First-principles data

| crystal | symmetry | system | functional | result |
|---|---|---|---|---|
| PbGeSi | P3̄m1 | -2.4% biaxial strain in the (0001) plane | HSE06 | near-Fermi-level density of states (DOS, window half-width ≈ 0.2 eV) 0.278 states/eV per atom; direction-averaged in-plane stress σip (positive for tension) -1.994 GPa |
| lead titanium tantalum oxide Pb₂TiTaO₆ | P4/mmm | - | HSE06 | near-Fermi-level density of states (DOS, window half-width ≈ 0.2 eV) 0.194 states/eV per atom |
| sudburyite (PdSb) | - | - | r2SCAN | near-Fermi-level density of states (DOS, window half-width ≈ 0.2 eV) 0.439 states/eV per atom; mean Fermi speed 8.058 10⁵ m/s |
| Ir-Pt compound IrPt | I4₁/amd | - | PBEsol | near-Fermi-level density of states (DOS, window half-width ≈ 0.2 eV) 1.158 states/eV per atom; mean Fermi speed 4.448 10⁵ m/s; Voigt–Reuss–Hill shear modulus 154.3 GPa; E_Hill 402.1 GPa; elastic stiffness coefficient c11 502.9 GPa; elastic stiffness coefficient c12 261.5 GPa |
| B1 TiC | - | +0.5% uniaxial strain along [110] | TM | near-Fermi-level density of states (DOS, window half-width ≈ 0.2 eV) 0.144 states/eV per atom; E_strain 0.310 meV/atom; σ_uniaxial (tensile > 0) 2.196 GPa |
| tungsten niobium oxide WNb₂O₆ | C2 | on the lattice of WTi2O6 | r2SCAN | near-Fermi-level density of states (DOS, window half-width ≈ 0.2 eV) 0.609 states/eV per atom |
| titanium carbide Ti₆C | P3̄1m | on the lattice of Hf6C | SOGGA | near-Fermi-level density of states (DOS, window half-width ≈ 0.2 eV) 1.208 states/eV per atom |
| hafnium indium oxide Hf₃InO | Cmcm | +1.5% biaxial strain in the (001) plane | PBEsol | near-Fermi-level density of states (DOS, window half-width ≈ 0.2 eV) 0.492 states/eV per atom; E_strain 5.801 meV/atom; direction-averaged in-plane stress σip (positive for tension) 3.506 GPa |